Q: What does PBE0-D3(BJ)//ωB97X-D3(BJ) give for the gas-phase dissociation RhCp → Rh + Cp (remark: not checked against measurements; a ground state's spin is unsure; an atom's spin-orbit lowering may be too small)?
A: The dissociation energy at 0 K is 3.08 eV.

Q: What does r²SCAN-D4//ωB97X-D3(BJ) give for the gas-phase dissociation Ru(CO)2(NH3) → Ru(CO)(NH3) + CO (remark: not checked against measurements)?
A: The dissociation energy at 0 K is 2.27 eV.

Q: What does CCSD(T)//ωB97X-D3(BJ) give for the RhO + F channel of gas-phase RhOF dissociation (remark: not checked against measurements; some of this molecule's thresholds have a large triples correction)?
A: The dissociation energy at 0 K is 4.13 eV.

Task: estimate the PBE0-D3(BJ)//ωB97X-D3(BJ) result for the TaOF + O channel of gas-phase TaO2F dissociation (remark: not checked against measurements).
Answer: dissociation energy at 0 K 6.68 eV

Task: estimate the ωB97M-V//ωB97X-D3(BJ) result for the gas-phase dissociation Ta(NtBu)(OH)3 → Ta(OH)3 + NtBu (remark: not checked against measurements).
Answer: dissociation energy at 0 K 5.74 eV

Task: estimate the PBE0-D3(BJ)//ωB97X-D3(BJ) result for the gas-phase dissociation Co(CO)(NO)(SMe2) → Co(CO)(NO) + Me2S (remark: not checked against measurements).
Answer: dissociation energy at 0 K 1.26 eV

Task: estimate the PBE0-D3(BJ)//ωB97X-D3(BJ) result for the gas-phase dissociation Mn(MeCp)(CO) → Mn(CO) + MeCp (remark: not checked against measurements; a ligand is only loosely held, with no true bond).
Answer: dissociation energy at 0 K 3.27 eV

Task: estimate the r²SCAN-D4//ωB97X-D3(BJ) result for the gas-phase dissociation OiPr → MeCHO + CH3 (parent molecule: isopropoxyl radical) (remark: not checked against measurements).
Answer: dissociation energy at 0 K 0.27 eV

Q: What does PBE0-D3(BJ)//ωB97X-D3(BJ) give for the gas-phase dissociation TiCp(NMe2) → TiCp + NMe2 (remark: not checked against measurements; a ground state's spin is unsure)?
A: The dissociation energy at 0 K is 3.57 eV.

Task: estimate the B2GP-PLYP-D3(BJ)//ωB97X-D3(BJ) result for the BCl(OH2) + Cl channel of gas-phase BCl2(OH2) dissociation (remark: not checked against measurements; a ligand is only loosely held, with no true bond).
Answer: dissociation energy at 0 K 3.68 eV

Q: What does CCSD(T)//ωB97X-D3(BJ) give for the B(OH2) + Cl channel of gas-phase BCl(OH2) dissociation (remark: not checked against measurements)?
A: The dissociation energy at 0 K is 5.16 eV.

Q: What does CCSD(T)//ωB97X-D3(BJ) give for the AuCl + PH3 dissociation channel of the isolated AuCl(PH3) molecule (remark: not checked against measurements)?
A: The dissociation energy at 0 K is 2.40 eV.

Task: estimate the B2GP-PLYP-D3(BJ)//ωB97X-D3(BJ) result for the InO + I channel of gas-phase InOI dissociation (remark: not checked against measurements).
Answer: dissociation energy at 0 K 2.38 eV

Task: estimate the B2GP-PLYP-D3(BJ)//ωB97X-D3(BJ) result for the gas-phase dissociation InCl(OEt) → In(OEt) + Cl (remark: not checked against measurements).
Answer: dissociation energy at 0 K 1.94 eV

Q: What does r²SCAN-D4//ωB97X-D3(BJ) give for the WFCl3 + F channel of gas-phase WF2Cl3 dissociation (remark: not checked against measurements)?
A: The dissociation energy at 0 K is 4.81 eV.

Task: estimate the CCSD(T)//ωB97X-D3(BJ) result for the gas-phase dissociation Si(OH)(OEt) → Si(OEt) + OH (remark: not checked against measurements).
Answer: dissociation energy at 0 K 5.33 eV